When ZnHgBeTe3 (Imm2) is calculated with DFT-HSE06, the density is 6.371 g/cm³, the mean distance to the nearest neighbour is 2.600 Å, the lattice constant a is 4.284 Å, the lattice constant b is 4.291 Å, the lattice constant c is 18.65 Å and the mean distance from the Te site to its first shell of neighbours is 2.623 Å.
We ran optB86b-vdW on Au2Pd3Zr (Cmmm) (remark: doubtful: it includes the strain energy of another functional's geometry) and found that its energy of formation is -0.58 eV/atom.